First-principles data

formula  space group  system  theory  remark  result
monoclinic ZrO₂  -  Hᵢ-Y_Zr, charge +1, spin 1/2, about C1 symmetry, nucleus: O with 3 Zr at 2.06 to 2.14 Å, 4.96 Å from the atom with the most spin  HSE  a lower, rearranged state exists  smallest-magnitude principal value of the ¹⁷O hyperfine tensor 0.33 MHz; ¹⁷O HFC principal value A_ii (second largest in magnitude) 0.57 MHz; largest-magnitude principal value of the ¹⁷O hyperfine tensor -10.7 MHz; core contribution to the ¹⁷O Fermi contact term 3.10 MHz
w-AlN  -  S_N-Li_Al, charge +1, spin 1, about Cs symmetry, nucleus: Li with 4 N at 1.87 to 2.34 Å, 1 S at 2.27 Å and 1 Al at 2.55 Å, part of the defect, 2.1 Å from the atom with the most spin  HSE  -  ⁷Li isotropic hyperfine coupling constant 10.1 MHz; anisotropic ⁷Li hyperfine constant b (A∥ = a + 2b) 2.04 MHz; quadrupole coupling constant χ(⁷Li) 0.31 MHz; EFG asymmetry parameter η 0.06; N↑ − N↓ in the atom's Voronoi cell 0.063 electrons; s contribution to the site's PAW-sphere spin magnetisation 0.002 electrons
o-HfO₂  Pca2₁, #29  Zr_Hf-La_Hf, charge 0, spin 1/2, about C1 symmetry, nucleus: Hf with 7 O at 2.03 to 2.26 Å, 4.01 Å from the atom with the most spin  r2SCAN on HSE06 geometries  a lower, rearranged state exists; the electron may be partly the host's own; the isotropic part lacks core polarization  isotropic component of the ¹⁷⁷Hf hyperfine tensor 10.3 MHz; ¹⁷⁷Hf anisotropic hyperfine parameter b (A∥ = a + 2b) 5.05 MHz
out-diffusion of H toward the Al-terminated γ-TiAl(110) surface  -  indices of the four-atom cell, the most weakly bound atom of an adsorbed layer of 10.2 H atoms/nm² (7 per cell), with the others left on the surface, from its most stable site 2.15 to 5 Å deep to that up to 2.15 Å deep  r2SCAN+rVV10 on rescaled rev-vdW-DF2 geometries  not checked against measurements; the slab may have a lower magnetic state  effective barrier for the overall process, ZPE not included 0.59 eV
interstitial Si near the interface of SiO2 on Si3N4  -  6.6 Å into the amorphous Si3N4 from interface 2, bonded to 4 N at charge +4, bonded to 1 H + 2 N + 1 Si at charge -2  HISS  one site in one model; its rebonding leaves an atom further out short of a bond; the defect moves or rebonds away from this site; not converged with the cell's size; the same calculation in HSE06 missed its lab check  U_eff = E(q+1) + E(q−1) − 2E(q) at q = +2 1.78 eV; U_eff = E(q+1) + E(q−1) − 2E(q) at q = +1 -0.30 eV
SiH₄* → SiH₃* + H* on Ru/Si-terminated CsCl-type RuSi(110) with 8.2 Cl/nm² preadsorbed  -  in-plane cell area 0.97 nm²  harmonic transition-state theory on optB88-vdW//rev-vdW-DF2  the same calculation in rev-vdW-DF2 missed its lab check on clean surfaces' barriers; the layer has a lower arrangement that the search missed; the surface itself rearranges; the layer rearranges into a higher form than its reference, and a lower one may exist; the search may have missed a lower arrangement of the layer; any barrier to entering the layer is left out  log10(reaction probability per collision from the gas) at 300 °C, site blocking by the layer ignored -0.4
Ca/Zr co-substituted wurtzite GaN with cation-site fractions of 16.7% Ca and 16.7% Zr  -  (0001) film, equibiaxial strain -2%, one SQS realization, cell contents Ga₃₂Ca₈Zr₈N₄₈  DFT-LDA  not checked against measurements  c-axis longitudinal speed of sound under open-circuit conditions 6.95 km/s
free-standing (100) slab of tetragonal (P42/nmc) Hf₀.₅Zr₀.₅O₂ with 12 cation layers  -  indexing cell: 3.6 × 3.6 × 5.2 Å, cation order: alternating Hf/Zr planes, adsorbates: none  one-shot HSE06 on r2SCAN+rVV10 orbitals and geometries  not checked against measurements  surface energy γ (mean of both faces) 1.24 J/m^2
zinc-blende GeSi  F4̄3m, #216  point defect Co_Si, ordered structure, neutral charge state with 1 unpaired electron, defect concentration 1×10²⁰ cm⁻³  HSE06 (partly with r2SCAN force constants) + T-matrix and Boltzmann transport  the same calculation in r2SCAN missed its lab check; leaves out scattering by the defect's spin or reorientation; rough, as its electronic state depends on the k-points; the real, disordered material conducts heat much less well  average phonon-defect scattering rate at 0.5 THz due to force-constant changes only 0.18 ns⁻¹; average phonon-defect scattering rate at 1 THz due to force-constant changes only 4.4 ns⁻¹; average phonon-defect scattering rate at 1.5 THz due to force-constant changes only 69 ns⁻¹; average phonon-defect scattering rate at 2 THz due to force-constant changes only 220 ns⁻¹; average phonon-defect scattering rate at 3 THz due to force-constant changes only 93 ns⁻¹; average phonon-defect scattering rate at 4 THz due to force-constant changes only 79 ns⁻¹
amorphous phase of In-Ga-Zn-O with 1:1:4 cation stoichiometry  -  O atom (bonded to 4 Zn; 3.17 Å from the defect) at an O vacancy with one H 2.1 Å away (charge -1; as H on metal; the missing O was bonded to 1 Ga and 2 Zn; the metals nearest to the vacant site are Ga at 1.5 Å, Zn at 1.6 Å, Zn at 1.9 Å, Ga at 3.3 Å and Zn at 3.4 Å)  HSE06 on r2SCAN geometries  such values missed their lab check; a learned potential made the glass; it may ionize in a larger cell; metals trap two of the electrons, and in HSE06 such forms are almost never as stable as charge +1  C_Q (e²qQ/h) of ¹⁷O 1.39 MHz
Al₃Ir  P6₃/mmc, #194  freestanding [21̄1̄0]-oriented nanowire, 0.95 nm in diameter,, 20 atoms per unit cell, composition Al₁₅Ir₅, T = 300 K, transport along the wire axis  PBEsol on rescaled r2SCAN geometries  not checked against measurements  ballistic conductance at E − E_F = -0.2 eV 3.59 G₀; ballistic conductance at E − E_F = -0.1 eV 4.16 G₀; ballistic conductance at E − E_F = +0.1 eV 3.04 G₀; ballistic conductance at E − E_F = +0.2 eV 2.97 G₀
pristine W(110)  -  W atom (in Cl4W; bonded to 4 Cl, and to 4 W of the surface) of reacted WCl6 (split into Cl4W (on W) and 2 × Cl (on W)), at a coverage of 0.88/nm²  RPBE ΔSCF on r2SCAN+rVV10 geometries  its lab check passed, but had no case like this; other products may be lower; less sure for a transition metal in a compound  W 4f7/2 core-level binding energy relative to E_F (calibrated against one experimental peak) 31.65 eV; W 4f7/2 chemical shift referenced to the substrate's own W 4f7/2 line 0.26 eV
ZrSSe monolayer (Se-Zr-S from the bottom) on ZrS₂, the upper layer displaced by 5/12 of the long diagonal of the cell relative to AbC CaB stacking  -  upper-case anion and lower-case cation sites, lettered from below, strained to a common lattice, AbC AbC located at 1/3  r2SCAN+rVV10  not checked against measurements  energy difference ΔE from the AbC AbC configuration 11.82 meV per unit cell; vertical separation between the closest atomic planes of neighboring layers 3.118 Å; out-of-plane potential difference (top minus bottom, in vacuum) 52.5 mV
α-cristobalite SiO₂(101) with a single-silanol surface concentration of 4.9 × 10¹⁴ cm⁻²  -  reaction O-H* + Si(NMe2)4 → O-Si(NMe2)3* + HNMe2 (first ligand exchange), in-plane supercell area of 1.63 nm²  r2SCAN+rVV10  -  length of the newly formed Si–O bond in the product 1.63 Å
antimonselite (Sb₂Se₃)  -  point defect Ba_Sb, Wyckoff position 4c, coordinated by 6 Se at an average distance of 2.95 Å  HSE  -  nearest-neighbour Ba–Se distance, charge state +1 3.14 Å; barium displacement from the lattice site in the +1 charge state 0.75 Å; nearest-neighbour Ba–Se distance, charge state -1 3.16 Å; barium displacement from the lattice site in the -1 charge state 0.53 Å
CoAl  Pm-3m  randomly placed interstitial O atoms, 6.1 per 100 lattice sites, begun with parallel moments, atoms at rest, averaged over directions  PBEsol + Kubo-Greenwood  not checked against measurements; the interstitials may not be on their most stable site; another site could change it twofold or more; not fully relaxed  single-spin-channel residual resistivity ρ_0 (spin parallel to the initial magnetisation) 330 uOhm cm; residual resistivity ρ_↓ of the spin channel antiparallel to the initial magnetic moments 340 uOhm cm
β-Si₃N₄(0001) with 6.0 NH₂/nm² and 6.0 NH/nm²  -  band of the antisymmetric C-H stretch of CH2 bonded to C and Ru (2 modes per cell) at the reacting site after the step Ru(dmbd)(CO)3 → Ru(dmbd)(CO)2* + CO (dmbd = 2,3-dimethylbutadiene), in-plane cell area of 1.5 nm²  rev-vdW-DF2  such values missed their lab check in r2SCAN+rVV10; the product may have lower forms  mean harmonic wavenumber weighted by IR intensity 3095 1/cm
reaction Ru(cyclo[CCHCHCHCHCH])(tmm)* → Ru(tmm)* + cyclo[CCHCHCHCHCH]* on Ru(0001)  -  tmm: trimethylenemethane  harmonic transition-state theory on r2SCAN+rVV10//rev-vdW-DF2  the same calculation in rev-vdW-DF2 missed its lab check on barriers; an adsorbate's ring lies on the surface, and has nearly left its metal  decadic logarithm of the forward rate coefficient in s⁻¹ at 200 °C 3.2; decadic logarithm of the forward rate coefficient in s⁻¹ at 300 °C 4.9; decadic logarithm of the forward rate coefficient in s⁻¹ at 400 °C 6.1
amorphous InGaZnO₄ surface model (OH coverage = 6.9 nm⁻²)  -  loss peak (mostly the umbrella of CH3 bonded to Sn) in the infrared difference spectrum (after less before, reacting groups only, field normal to the surface, 20 cm-1 line width) of the step O-SnMe3* + H2O → O-SnMe2(OH)* + CH4 (earlier: SnMe4 binds at O-H and loses Me as CH4), in-plane cell area of 1.2 nm²  r2SCAN+rVV10  not checked against measurements; one small patch, and a learned potential made the glass; the product may have lower forms  IR band strength lost per cell, taken as that of one line with the same peak amplitude 1.5 km/mol
AuAl₂  Fm3̄m, #225  platinum diffusion via vacancies, starting from Pt_Al + V_Al, lowest-energy pair with Pt moved to the Au site  PBEsol on r2SCAN geometries  not checked against measurements; activation energies built on it missed their lab check  migration barrier in all three dimensions 1.48 eV; energy of the highest solute–vacancy exchange transition state above the lowest-energy solute–vacancy pair 1.48 eV
gaseous CF3SH  -  name: trifluoromethanethiol  binary-encounter-Bethe (BEB) theory on G0W0 levels//ωB97X-D3(BJ)  not checked against measurements  total electron-impact ionization cross section Q_ion(12 eV) 0.122 Å²; total electron-impact ionization cross section Q_ion(15 eV) 0.561 Å²; total electron-impact ionization cross section Q_ion(20 eV) 1.85 Å²; total electron-impact ionization cross section Q_ion(30 eV) 4.48 Å²; total electron-impact ionization cross section Q_ion(50 eV) 7.18 Å²; total electron-impact ionization cross section Q_ion(70 eV) 8.17 Å²
cubic BN (F-43m) doped with Mg on 3.12% of the B sites (2.7×10²¹ cm⁻³)  -  non-SOC calculation, ordered array of neutral impurities, host at its undoped r2SCAN lattice constants  LAK on r2SCAN geometries  not checked against measurements; its carriers are neither clearly free nor bound  magnetic moment per impurity atom 0.94 μ_B; μ(Mg) 0.03 μ_B; magnetic moment on the ligands of Mg 0.36 μ_B
vacant Si site near the boundary between SiO₂ and a Si(111) substrate  -  depth 7.8 Å in Si (interface 2), site coordinated by 4 Si  HSE  one site in one model; a nearby site is lower; a lower state of another sort isn't counted; this method missed its lab check  thermodynamic transition level ε(-1/-2) relative to the valence band maximum of amorphous SiO₂ 4.65 eV; thermodynamic transition level (-1/-2), energy below the conduction band minimum of amorphous SiO₂ 2.83 eV
protolysis reaction InF₃(g) + CH₃C(O)OH(g) → In(CH₃C(O)O)F₂(g) + HF(g)  -  -  ωB97M-V//ωB97X-D3(BJ)  -  enthalpy of reaction at 298 K -70.1 kJ/mol; reaction Gibbs energy Δ_rG at 100 °C and 1 bar -60.1 kJ/mol; reaction Gibbs energy Δ_rG at 200 °C and 1 bar -57.3 kJ/mol; reaction Gibbs energy Δ_rG at 300 °C and 1 bar -54.5 kJ/mol; reaction Gibbs energy Δ_rG at 400 °C and 1 bar -51.8 kJ/mol